1. Ga4IrRh3Y2 (P-4m2, #115): DFT-r2SCAN D(EF) with spin-orbit interaction 0.44 per eV per atom
2. RbMoF4 (P21/c): r2SCAN+U shortest Mo–F bond length 2.03 Å, shortest Rb–F bond length 2.76 Å
3. CuGe12P3Si16 (P1, #1): r2SCAN with spin–orbit coupling valence-band spin splitting Δv 0.00 meV, VB spin-splitting coefficient α 0.25 eV Å, conduction-band spin splitting 0.00 meV
4. Pt6SiZn5 (Immm, #71): DFT-r2SCAN mean Bader charge on platinum atoms -0.75 e, mean Bader charge on zinc atoms 0.65 e, mean Bader charge on silicon atoms 1.26 e